formula & case & method & shortest Zr–ligand bond distance among the carboxyl O donors [Å] & longest bonded Zr–O(carboxy) distance [Å] & Zr–O(hydroxo) bond length [Å] & shortest Zr–OH2 bond length [Å] & length of the longest zirconium–water bond [Å] \\
\hline
aqueous [Zr(C3H3O4)(OH)(H2O)5]²⁺ & dodecahedral, singlet, ligand bound by 2 carboxyl O, protonated at carboxyl O; ligand, in any protonation state: malonate & B3LYP-D4/C-PCM with no outer waters & 2.092 & 2.337 & 1.981 & 2.268 & 2.326 \\